Calculated properties

| crystal | symmetry | case | method | remark | result |
|---|---|---|---|---|---|
| HfNb$_2$Ge | - | (001) slab, roughly 8 angstroms thick, using the ordered phase's crystallographic axes, outermost niobium atoms replaced by vanadium | DFT-HSE06 | - | calculated bandgap 0.00 eV |
| CaMgS$_2$O$_8$ | P-3m1 | - | DFT-r2SCAN | - | a-axis lattice constant 5.087 Å; unit-cell edge length c 6.614 Å |
| InGaSeTe | P3m1 | neutral O interstitial defect, vs. pure elements, 36 atoms/cell | r²SCAN+D4 | - | E$_f$ -2.06 eV |
| SrRuZnP | P4/nmm | neutral Sr vacancy, 32-atom cell | HSEsol | - | density of states N(E) averaged over approximately E$_F$ ± 0.4 eV 0.355 states/eV per atom |
| Li$_2$TiN$_2$ | P-3m1 | neutral H interstitial defect, vs. pure elements, 45 atoms/cell | DFT-PBEsol | - | E$_f$ 2.05 eV |
| CsRbBr$_2$F$_2$ | I4mm | (1 0 0) surface, 10.4 Å slab | HSEsol+SOC | doubtful: it includes the strain energy of another functional's geometry | surface formation energy 0.20 J/m2 |
| Sc$_2$CS | P6$_3$/mmc | (11-20) surface, 8.5 Å slab | N12 | - | calculated smallest direct gap 0.346 eV |
| Zr$_2$ZnN | R-3m | - | r²SCAN+SOC | - | density of states N(E) averaged over approximately E$_F$ ± 0.2 eV 0.469 states/eV per atom; mean Fermi speed 3.930 10⁵ m/s |